Simulation summary

In2Ga4Te3S3 [Cm], sheet, 2 layers / HSE06+D3(BJ) / electron effective mass: 0.28 m_e
IrAl3 intermetallic [P6_3/mmc, #194], Ga substitutional on Al (11-fold site), 16.7% Ga-doped / DFT (r2SCAN) / unit cell dimension a: 4.271 angstrom / cell parameter along the c axis: 7.766 angstrom / average of the 11 shortest interatomic distances from the doping site: 2.758 angstrom / relative change in volume per atom: 0.272 %
InGeTe3 [P-31m], sheet, 1 layer / r2SCAN+D3(BJ) / mean nearest-neighbour distance: 2.629 angstrom / geometric thickness (center to center of the outermost atoms): 3.801 angstrom / unit cell dimension a: 7.145 angstrom
In6GaTe4Se3 [Cm, #8], Cl substitutional on Se (site 3 of 3), 1 of 9 replaced / MS0 (remark: doubtful: it includes the strain energy of another functional's geometry) / substitutional energy: -0.3 eV
strontium copper manganese telluride SrCuMnTe3 [P2_1/m, #11], neutral Te monovacancy (next to 3 Cu and 1 Mn), supercell of 24 atoms / DFT (PBEsol) / average nearest-neighbor outward relaxation at the defect site: 0.005 angstrom / largest displacement of a host atom: 0.165 angstrom
C54 titanium disilicide [Fddd, #70] / optB86b-vdW / density of states N(E) averaged over approximately EF ± 0.4 eV: 0.367 states/eV per atom
akimotoite (magnesium metasilicate) [R-3, #148], Sb substitutional on Mg, 1 of 14 replaced / TASK / total magnetic moment per cell: 0.992 μ_B / largest on-site spin moment: 0.429 μ_B
indium gallium zinc oxide [R3m, #160], Hg substitutional on In, 1 of 4 replaced / AK13 / total magnetic moment per cell: 1 μ_B / largest on-site spin moment: 0.148 μ_B
tetragonal magnesium difluoride, O substitutional on F, 12.5% O-doped / GW (G₀W₀@r2SCAN) / theoretical largest gap near EF: 6.458 eV / theoretical energy separation between the highest filled and lowest empty states: 6.458 eV; vs expt.: undoped MgF2 (P42/mnm): optical gap = 11.8 eV (single crystal, approximate one-photon absorption edge)
Y2TaPt4Ge3 [C222], Cu substituting for Pt (site 3 of 3), 1 in 12 / DFT (r2SCAN) / substitutional energy: 1.8 eV
BaNiSn2 intermetallic [R-3m, #166] / rMS-RPBEl (remark: doubtful: it includes the strain energy of another functional's geometry) / E_form: -0.5 eV per atom
ordered Ta1.5Nb0.5Mn [P4/mmm, #123] / SevenNet-l3i5 (machine-learned potential) (remark: without LO-TO splitting) / top zone-centre optical mode: 194 1/cm
zirconium oxide Zr2O [Pnnm, #58], (001) surface, film thickness 9.6 Å / r2SCAN+D3(BJ)-ATM / density of states N(E) averaged over approximately EF ± 0.2 eV: 0.730 states/eV per atom
SrPd2In [P63/mmc] / PET-OMat-S (machine-learned potential) / Hill shear modulus: 23.14 GPa / Young's modulus E in the Hill approximation: 58.85 GPa / c11: 106.8 GPa / c12: 52.69 GPa / c13: 16.29 GPa / c33: 48.70 GPa
cesium platinum mercury bromide Cs2PtHgBr6 [I4/mmm, #139], (100) surface, film thickness 15.6 Å / DFT (r2SCAN) / IP: 5.9 eV
magnesium carbodiimide [R-3m, #166], Cd substitutional on Mg, 1 of 8 replaced / DFT (PBEsol) / substitutional energy: 3.1 eV